DFT results

Compound	Symmetry	Method	Formation energy [eV/atom]
Ag3ZnIn	P213	DFT-PBEsol	0.0
AgCuSiTe₄Zn	#82	r2SCAN+rVV10	-0.2
GaAlSb2	R3m	DFT (r2SCAN)	-0.2
Ca₃Ga₃Li	#12	DFT (r2SCAN)	-0.4